## La3 P1 S2 in C2/m
r2SCAN results
average distance d$_{avg}$ from La to the 6 nearest atoms: 2.973 angstrom

## La5YP2As4 in C2/m
r2SCAN results
average distance d$_{avg}$ from La to the 6 nearest atoms: 3.060 angstrom
average distance d$_{avg}$ from Y to the 6 nearest atoms: 2.987 angstrom

## As4 La1 Lu1 Na6 in C2/m
PBEsol results
average distance d$_{avg}$ from La to the 6 nearest atoms: 3.136 angstrom
average distance d$_{avg}$ from Lu to the 6 nearest atoms: 3.064 angstrom